Computed values

1. Y3PdZn2 [P4/mmm], (110) surface, 5.0 Å film: optB88-vdW (remark: doubtful: it includes the strain energy of another functional's geometry) surface energy γ 1.24 J/m^2
2. Ga2SeTe2 [Cc], (010) surface, 14.0 Å film: r²SCAN surface energy γ 0.48 J/m^2
3. (110) Mn$_3$Nb$_2$Ta surface [P4/mmm, No. 123], thickness t = 6.4 Å: r²SCAN surface energy γ 2.48 J/m^2
4. (10-10) VMgN$_2$ surface [R-3m, No. 166], thickness t = 5.8 Å: mBEEF (remark: doubtful: it includes the strain energy of another functional's geometry) surface energy γ 2.44 J/m^2
5. (11-20) Ag$_2$LaCa$_2$Ge$_2$ surface [R-3m, No. 166], thickness t = 9.1 Å: r²SCAN+SOC (remark: doubtful: it includes the strain energy of another functional's geometry) surface energy γ 0.93 J/m^2
6. (10-10) NbTa$_2$C$_3$ surface [P-3m1, No. 164], thickness t = 10.9 Å: HSE06 (remark: doubtful: it includes the strain energy of another functional's geometry) surface energy γ 3.48 J/m^2
7. SrMgSn [Pnma], (001) surface, 17.5 Å film: SevenNet-l3i5 (machine-learned potential) surface energy γ 0.51 J/m^2
8. (100) Co$_3$Fe$_5$ surface [I4/mmm, No. 139], thickness t = 5.9 Å: HISS (remark: doubtful: it includes the strain energy of another functional's geometry) surface energy γ 2.22 J/m^2
9. Ba2AuO4 [I4/mmm], (001) surface, 19.3 Å film: PBEsol surface energy γ 0.54 J/m^2
10. (100) FeSb$_2$O$_6$ surface [P4$_2$/mnm, No. 136], thickness t = 9.4 Å: N12 (remark: doubtful: it includes the strain energy of another functional's geometry) surface energy γ 1.07 J/m^2
11. (100) AgCl surface [P4$_2$/mnm, No. 136], thickness t = 10.6 Å: LDA surface energy γ 0.02 J/m^2
12. KNa4I5 [Immm], (100) surface, 9.2 Å film: r²SCAN+D3(BJ)-ATM surface energy γ 0.29 J/m^2
13. (110) MnHf$_4$ surface [I4/m, No. 87], thickness t = 10.9 Å: PBEsol surface energy γ 1.72 J/m^2
14. Ti3CN2 [Cmcm], (110) surface, 8.0 Å film: N12 (remark: doubtful: it includes the strain energy of another functional's geometry) surface energy γ 2.12 J/m^2
15. (100) ordered InP$_{0.25}$As$_{0.75}$ surface [Pmn2$_1$, No. 31], thickness t = 10.7 Å: PBEsol+D3 (remark: doubtful: it includes the strain energy of another functional's geometry) surface energy γ 0.74 J/m^2
16. (10-10) Ni$_2$CoMo$_2$Si$_4$ surface [P-3m1, No. 164], thickness t = 6.5 Å: PET-OMat-S (machine-learned potential) surface energy γ 1.77 J/m^2
17. (100) InTlSe surface [C2/m, No. 12], thickness t = 21.6 Å: PBEsol surface energy γ 0.27 J/m^2
18. (110) Au$_4$RhY$_5$ surface [P4/mmm, No. 123], thickness t = 9.9 Å: r²SCAN+D3(BJ)+SOC (remark: doubtful: it includes the strain energy of another functional's geometry) surface energy γ 1.32 J/m^2
19. (101) Ru$_3$MoSi$_2$ surface [P4/mmm, No. 123], thickness t = 11.0 Å: r²SCAN+rVV10 (remark: doubtful: it includes the strain energy of another functional's geometry) surface energy γ 3.13 J/m^2
20. (010) GaZnAgTe$_3$ surface [Cm, No. 8], thickness t = 4.3 Å: HSE12 (remark: doubtful: it includes the strain energy of another functional's geometry) surface energy γ 0.19 J/m^2
21. (100) Fr$_4$OCl$_2$ surface [I4/mmm, No. 139], thickness t = 8.7 Å: r²SCAN+D4 surface energy γ 0.16 J/m^2
22. (110) ordered W$_{0.5}$Mo$_{0.5}$Pt$_2$ surface [P4/mmm, No. 123], thickness t = 3.9 Å: EAM (force field) surface energy γ 2.33 J/m^2
23. (010) PdLa$_2$Ge$_2$ surface [C2/m, No. 12], thickness t = 6.6 Å: r²SCAN surface energy γ 1.26 J/m^2
24. NaFeGe2O6 [C2/c], (001) surface, 7.9 Å film: PBEsol (remark: not the ground state) surface energy γ 1.03 J/m^2
25. WMoIrAg [Pmma], (001) surface, 9.8 Å film: HSEsol (remark: doubtful: it includes the strain energy of another functional's geometry) surface energy γ 3.29 J/m^2
26. (110) Al$_2$FeMn surface [Cmcm, No. 63], thickness t = 8.1 Å: r²SCAN (remark: doubtful: it includes the strain energy of another functional's geometry) surface energy γ 1.61 J/m^2
27. (110) CuAu surface [Pm-3m, No. 221], thickness t = 8.6 Å: MACE-MPA-0 (machine-learned potential) surface energy γ 0.89 J/m^2
28. (10-10) GaMg$_2$ surface [P-62m, No. 189], thickness t = 4.7 Å: r²SCAN surface energy γ 0.75 J/m^2
29. Ir4CuAl5 [P4/mmm], (101) surface, 8.8 Å film: r²SCAN surface energy γ 2.85 J/m^2
30. (100) Zn$_4$MgS$_4$Se surface [Imm2, No. 44], thickness t = 5.8 Å: r²SCAN surface energy γ 0.58 J/m^2
31. (110) Zn$_2$AuPt$_3$ surface [P4/mmm, No. 123], thickness t = 6.0 Å: PET-MAD-S 1.6 (machine-learned potential) surface energy γ 1.64 J/m^2
32. (100) Pd$_5$Co surface [Cmmm, No. 65], thickness t = 3.8 Å: r²SCAN surface energy γ 1.73 J/m^2